First-principles data

According to rSCAN, Nb₂Tl [I4/mmm, #139] has a volume of 20 Å³ per atom.
According to r²SCAN, Mg₄GeSe₅ [I4/m, #87] ((001) biaxial strain, ε = +0.5%) has a lattice constant a of 8.766 Å, a lattice constant c of 5.495 Å, a density of 4.442 g/cm³, a mean distance to the nearest neighbour of 2.741 Å, a shortest distance from Se to its first shell of neighbours of 2.739 Å and a longest distance from Se to its first shell of neighbours of 2.819 Å.
According to PET-OMat-S (machine-learned potential), LiScC [F4̄3m, #216] (+2% [111] uniaxial strain) has an energy relative to the unstrained cell of 1.649 meV/atom and a uniaxial stress, positive in tension of 2.206 GPa.
At the r²SCAN level, W2TaB2 [P4/mbm] shows a density of states within about 0.2 eV of the Fermi level of 0.446 states/eV per atom.
According to r²SCAN, LaO [Fddd] has a density of states within about 0.4 eV of the Fermi level of 0.417 states/eV per atom.
At the r²SCAN level, Ni₆GaAs [P4/mmm, #123] (remark: doubtful) shows a resistivity from phonons at 300 K (in the basal plane) of 44.81 μΩ cm, a resistivity from phonons at 300 K (along c) of 48.42 μΩ cm, an electron-phonon coupling constant λ of 0.153 and an electrons' mean free path at 300 K of 5.829 nm.
At the PET-MAD-S 1.6 (machine-learned potential) level, Cd₄SeSPo₂ [I4̄, #82] shows an energy of formation of -0.6 eV per atom.
According to HSEsol, Ge₅SSe₃Te [R3m, #160] ((0001) biaxial strain, ε = -0.5%) has a computed smallest direct gap of 0.634 eV.
At the PBEsol on HSE06 bands + spin-orbit coupling level, AlBN₂ [Cm, #8] shows an electron mobility at 300 K (mean over directions) of 40.36 cm²/(V s), an electron mobility at 300 K (in the strained plane, on average) of 28.63 cm²/(V s) and an electron mobility at 300 K (normal to the strained plane) of 63.80 cm²/(V s).
At the r²SCAN level, BaAuSn [P6̄m2, #187] (remark: doubtful: it relaxed to a cell whose proportions differ from the given one's by over 8%) shows a density of states within about 0.2 eV of the Fermi level of 0.641 states/eV per atom and a mean Fermi velocity of 4.570 10⁵ m/s.
According to GGA-PBEsol, Co₉NiIr₂ [P6̄2m, #189] has a net moment of 1.2 μB per atom.
According to MACE-MPA-0 (machine-learned potential), L12 ZrPt₃ has an energy of formation of -1.0 eV per atom. In experiments on ZrPt3 (P63/mmc), the formation enthalpy is -552 kJ/mol (298 K).
According to rVV10, CoPt₂Cu [C2/m, #12] has a computed band gap of 0.0 eV.
At the PET-OMat-S (machine-learned potential) level, Sc6SbAs2Se3 [C2/m] (remark: without LO-TO splitting) shows a top optical phonon of 281 cm⁻¹.
At the PET-OMat-S (machine-learned potential) level, Ti₃Ta₂NbFe₃Ru₃ [Cmm2, #35] shows a shear modulus (Hill average) of 76.48 GPa, a Young's modulus (Hill average) of 203.1 GPa, a Poisson's ratio (Hill average) of 0.328, a longitudinal speed of sound in a polycrystal of 5.429 km/s, a transverse speed of sound in a polycrystal of 2.746 km/s and an elastic Debye temperature of 375.1 K.
According to r²SCAN, Hf₂ScN [P6₃/mmc, #194] (+1.2% [112̄0] uniaxial strain) has a volume of 18 Å³ per atom.
According to PET-OMat-S (machine-learned potential), beta-tin [I4₁/amd, #141] (-3.6% [100] uniaxial strain) has an energy relative to the unstrained cell of 1.908 meV/atom and a uniaxial stress, positive in tension of -0.796 GPa.
According to GGA-PBEsol, rock-salt cesium fluoride (-0.8% [001] uniaxial strain) (remark: doubtful) has a hole mass (harmonic mean over directions) of 1.755 m_e.
According to r²SCAN, silicon (Si) [C2/m, #12] (+1% [100] uniaxial strain) (remark: without LO-TO splitting) has a top optical phonon of 541 cm⁻¹. When unstrained Si (diamond, Fd-3m) is measured, the highest zone-centre phonon is 521 cm⁻¹ (Raman scattering).
At the r2SCAN+D3(BJ)-ATM level, Fr₅CuO₂Se [P4/mmm, #123] shows a volume of 38 Å³ per atom.
At the rVV10 level, TaWSe₂Te₂ [P3m1, #156] ((0001) biaxial strain, ε = -1%) shows a lowest optical phonon at the zone centre (negative if imaginary) of 18.38 cm⁻¹.
According to CHGNet 0.3.0 (machine-learned potential), In₂PbBr₂I₂ [C2/m, #12] ((100) biaxial strain, ε = +2.4%) has an energy relative to the unstrained cell of 1.349 meV/atom and a mean in-plane stress, positive in tension of 0.237 GPa.
At the GGA-PBEsol level, Ca₃VO₄ [P2/c, #13] shows an energy of formation of -2.7 eV per atom.
According to GGA-PBEsol, Rb₂VCl₃F [Immm, #71] (+2.4% [001] uniaxial strain) (remark: not the ground state) has a net moment of 0.4 μB per atom.
According to r²SCAN, Ta₄ZrNbW₂Co₄ [Amm2, #38] (remark: without LO-TO splitting) has a top optical phonon of 332 cm⁻¹.
At the rVV10 level, LiS₈ [P1̄, #2] (under 1.5 GPa pressure) shows a computed band gap of 0.0 eV.
According to DD-r2SCANH, zircon lutetium orthovanadate (-1.2% [001] uniaxial strain) has a computed band gap of 5.5 eV. Measurements on unstrained LuVO4 (I41/amd) find a band gap of 3.8 eV (single crystal).
According to GGA-PBEsol, Cu2CdSiS4 [Pmn21] (-1.5% uniaxial strain along [010]) has an energy relative to the unstrained cell of 1.090 meV/atom and a uniaxial stress, positive in tension of -1.237 GPa.
According to r²SCAN, Ga₃AlP₂Sb₂ [Cmm2, #35] (+1.5% [001] uniaxial strain) has a lowest optical phonon at the zone centre (negative if imaginary) of 71.48 cm⁻¹.
According to GGA-PBEsol, LiBSiS₄ [I4̄, #82] has a bulk modulus of 48 GPa.
At the PET-OMAD-S (machine-learned potential) level, Sn₃Si₅GeC₃ [Cm, #8] shows a volume of 18 Å³ per atom.
According to r²SCAN, Mg6NiPtPd4 [I4/mmm] (-1.6% uniaxial strain along [001]) has a lattice constant a of 4.287 Å, a lattice constant c of 19.96 Å, a density of 7.470 g/cm³, a mean distance to the nearest neighbour of 2.703 Å, a shortest distance from Pt to its first shell of neighbours of 2.683 Å and a longest distance from Pt to its first shell of neighbours of 3.031 Å.